monoclinic Al1 Cl6 Co1 [#5]
functional: rVV10
modulus of rigidity (Hill average): 14.38 GPa
aggregate Young's modulus Y (VRH): 36.53 GPa
Poisson's ratio from the Hill-averaged bulk and shear moduli: 0.271

orthorhombic Hf1 Ni1 Ru5 Zn1 [#38]
functional: MACE-MPA-0 (machine-learned potential)
modulus of rigidity (Hill average): 56.64 GPa
aggregate Young's modulus Y (VRH): 154.7 GPa
maximum phonon frequency at Γ (simulation cell): 207.1 1/cm
mixing enthalpy with respect to P-6m2 HfNi6Zn and P-6m2 HfRu6Zn: 13.40 meV per atom
Poisson's ratio from the Hill-averaged bulk and shear moduli: 0.365
longitudinal acoustic velocity (polycrystalline average): 4.803 km s⁻¹

tetragonal Al2 Ga5 Sb7 [#119]
functional: SevenNet-0 (machine-learned potential)
modulus of rigidity (Hill average): 16.52 GPa
aggregate Young's modulus Y (VRH): 43.98 GPa
elastic stiffness c11: 66.95 GPa
elastic stiffness c12: 28.89 GPa
elastic stiffness c13: 34.48 GPa
elastic stiffness c33: 61.35 GPa

monoclinic In2 N7 Sc4 Y1 [#12]
functional: PET-OMat-S (machine-learned potential)
modulus of rigidity (Hill average): 107.1 GPa
aggregate Young's modulus Y (VRH): 266.1 GPa
Poisson's ratio from the Hill-averaged bulk and shear moduli: 0.242

orthorhombic Cr1 Ni5 [#38]
functional: MACE-MPA-0 (machine-learned potential)
modulus of rigidity (Hill average): 88.56 GPa
aggregate Young's modulus Y (VRH): 231.8 GPa
Poisson's ratio from the Hill-averaged bulk and shear moduli: 0.309
longitudinal acoustic velocity (polycrystalline average): 6.058 km s⁻¹
speed of sound (shear waves, polycrystal): 3.186 km s⁻¹
θD^el: 477.5 K

Mo [Im-3m]
functional: EAM (force field)
modulus of rigidity (Hill average): 123.7 GPa
aggregate Young's modulus Y (VRH): 320.4 GPa
elastic stiffness c11: 449.4 GPa
elastic stiffness c12: 167.1 GPa
elastic stiffness c44: 113.2 GPa
Poisson's ratio from the Hill-averaged bulk and shear moduli: 0.295
measured: shear modulus 122.9 GPa, Young's modulus 324 GPa (bcc, 298 K), C11 463.7 GPa (bcc, 298 K), C12 176 GPa (single crystal, 293 K, ultrasonic), C44 109.2 GPa (single crystal, 273 K), Poisson's ratio 0.293 (bcc)

Pd8AuZn2 [C2/m]
functional: SevenNet-l3i5 (machine-learned potential)
modulus of rigidity (Hill average): 37.46 GPa
aggregate Young's modulus Y (VRH): 103.9 GPa
Poisson's ratio from the Hill-averaged bulk and shear moduli: 0.386
longitudinal acoustic velocity (polycrystalline average): 4.183 km s⁻¹
speed of sound (shear waves, polycrystal): 1.802 km s⁻¹
θD^el: 243.5 K

CsAg3Te2 [C2/m]
functional: DFT-r2SCAN
modulus of rigidity (Hill average): 6.32 GPa
aggregate Young's modulus Y (VRH): 16.06 GPa
Poisson's ratio from the Hill-averaged bulk and shear moduli: 0.270
longitudinal acoustic velocity (polycrystalline average): 2.005 km s⁻¹
speed of sound (shear waves, polycrystal): 1.125 km s⁻¹
θD^el: 109.5 K

orthorhombic S1 Se1 Te1 Y2 [#44]
functional: DFT-PBEsol
modulus of rigidity (Hill average): 23.14 GPa
aggregate Young's modulus Y (VRH): 59.14 GPa
mixing enthalpy with respect to Immm Y2Se2Te and Immm Y2S2Te: 11.05 meV per atom
Poisson's ratio from the Hill-averaged bulk and shear moduli: 0.278
longitudinal acoustic velocity (polycrystalline average): 4.040 km s⁻¹
speed of sound (shear waves, polycrystal): 2.240 km s⁻¹

Cd6SSe2Te3 [Cm]
functional: MACE-MPA-0 (machine-learned potential)
modulus of rigidity (Hill average): 13.07 GPa
aggregate Young's modulus Y (VRH): 35.09 GPa
Poisson's ratio from the Hill-averaged bulk and shear moduli: 0.342

monoclinic Co1 Cu7 [#11]
functional: MEAM (force field)
modulus of rigidity (Hill average): 52.95 GPa
aggregate Young's modulus Y (VRH): 142.3 GPa
Poisson's ratio from the Hill-averaged bulk and shear moduli: 0.344
longitudinal acoustic velocity (polycrystalline average): 5.007 km s⁻¹
speed of sound (shear waves, polycrystal): 2.442 km s⁻¹
θD^el: 359.0 K

Bi2Te2Se [C2/m]
functional: r2SCAN+D3(BJ)
modulus of rigidity (Hill average): 18.68 GPa
aggregate Young's modulus Y (VRH): 46.36 GPa
Poisson's ratio from the Hill-averaged bulk and shear moduli: 0.241

rhombohedral C3 N1 Se4 Y8 [#166]
functional: PET-MAD-S 1.6 (machine-learned potential)
modulus of rigidity (Hill average): 75.37 GPa
aggregate Young's modulus Y (VRH): 179.0 GPa
elastic stiffness c11: 189.9 GPa
elastic stiffness c12: 41.57 GPa
elastic stiffness c13: 50.51 GPa
elastic stiffness c33: 194.8 GPa

Ru4FeGa5 [P4/mmm]
functional: MACE-MPA-0 (machine-learned potential)
modulus of rigidity (Hill average): 73.45 GPa
aggregate Young's modulus Y (VRH): 190.3 GPa
elastic stiffness c11: 243.2 GPa
elastic stiffness c12: 112.6 GPa
elastic stiffness c13: 113.8 GPa
elastic stiffness c33: 229.0 GPa

monoclinic Ba1 S3 Sr2 [#15]
functional: DFT-PBEsol
modulus of rigidity (Hill average): 30.77 GPa
aggregate Young's modulus Y (VRH): 76.69 GPa
Poisson's ratio from the Hill-averaged bulk and shear moduli: 0.246
longitudinal acoustic velocity (polycrystalline average): 4.784 km s⁻¹
speed of sound (shear waves, polycrystal): 2.776 km s⁻¹
θD^el: 300.9 K

orthorhombic Ag2 Au2 K4 S1 Se3 [#44]
functional: DFT-r2SCAN
modulus of rigidity (Hill average): 17.30 GPa
aggregate Young's modulus Y (VRH): 44.60 GPa
mixing enthalpy with respect to P-6m2 K2AgAuS2 and P-6m2 K2AgAuSe2: 0.315 meV per atom
Poisson's ratio from the Hill-averaged bulk and shear moduli: 0.289
longitudinal acoustic velocity (polycrystalline average): 3.295 km s⁻¹
speed of sound (shear waves, polycrystal): 1.795 km s⁻¹

Cr3OsS4 [P-1]
functional: MACE-MPA-0 (machine-learned potential)
modulus of rigidity (Hill average): 47.66 GPa
aggregate Young's modulus Y (VRH): 125.5 GPa
maximum phonon frequency at Γ (simulation cell): 362.6 1/cm
Poisson's ratio from the Hill-averaged bulk and shear moduli: 0.317
longitudinal acoustic velocity (polycrystalline average): 5.075 km s⁻¹
speed of sound (shear waves, polycrystal): 2.626 km s⁻¹

tetragonal Au1 Pd5 Sr8 [#82]
functional: PET-MAD-S 1.6 (machine-learned potential)
modulus of rigidity (Hill average): 14.93 GPa
aggregate Young's modulus Y (VRH): 39.29 GPa
elastic stiffness c11: 68.07 GPa
elastic stiffness c12: 19.55 GPa
elastic stiffness c13: 19.36 GPa
elastic stiffness c33: 67.34 GPa

HfZrO [P2/m]
functional: MACE-MPA-0 (machine-learned potential)
modulus of rigidity (Hill average): 80.42 GPa
aggregate Young's modulus Y (VRH): 211.0 GPa
Poisson's ratio from the Hill-averaged bulk and shear moduli: 0.312
longitudinal acoustic velocity (polycrystalline average): 5.402 km s⁻¹
speed of sound (shear waves, polycrystal): 2.825 km s⁻¹
θD^el: 375.8 K

orthorhombic Cr3 Fe2 Ir4 [#71]
functional: MACE-MPA-0 (machine-learned potential)
remark: not the ground state
modulus of rigidity (Hill average): 138.3 GPa
aggregate Young's modulus Y (VRH): 341.5 GPa
maximum phonon frequency at Γ (simulation cell): 225.4 1/cm
Poisson's ratio from the Hill-averaged bulk and shear moduli: 0.235
longitudinal acoustic velocity (polycrystalline average): 5.219 km s⁻¹
speed of sound (shear waves, polycrystal): 3.073 km s⁻¹

orthorhombic Hf1 Mo2 Si2 Zr1 [#31]
functional: SevenNet-l3i5 (machine-learned potential)
modulus of rigidity (Hill average): 55.48 GPa
aggregate Young's modulus Y (VRH): 149.2 GPa
maximum phonon frequency at Γ (simulation cell): 368.9 1/cm
mixing enthalpy with respect to Pnma HfMoSi and Pnma ZrMoSi: -0.113 meV per atom
Poisson's ratio from the Hill-averaged bulk and shear moduli: 0.344
longitudinal acoustic velocity (polycrystalline average): 5.240 km s⁻¹

CdI2-type SiS2
functional: r2SCAN+D3(BJ)
modulus of rigidity (Hill average): 33.87 GPa
aggregate Young's modulus Y (VRH): 82.14 GPa
elastic stiffness c11: 217.1 GPa
elastic stiffness c12: 45.71 GPa
elastic stiffness c13: 6.71 GPa
elastic stiffness c33: 35.23 GPa

Fe5Ag3PtNi [Pmm2]
functional: EAM (force field)
modulus of rigidity (Hill average): 41.99 GPa
aggregate Young's modulus Y (VRH): 114.0 GPa
maximum phonon frequency at Γ (simulation cell): 231.5 1/cm
Poisson's ratio from the Hill-averaged bulk and shear moduli: 0.357
longitudinal acoustic velocity (polycrystalline average): 4.270 km s⁻¹
speed of sound (shear waves, polycrystal): 2.014 km s⁻¹

Mg2Zn3O5 [C2]
functional: DFT-HSE06
modulus of rigidity (Hill average): 47.46 GPa
aggregate Young's modulus Y (VRH): 127.6 GPa
Poisson's ratio from the Hill-averaged bulk and shear moduli: 0.344
longitudinal acoustic velocity (polycrystalline average): 6.637 km s⁻¹
speed of sound (shear waves, polycrystal): 3.234 km s⁻¹
θD^el: 474.0 K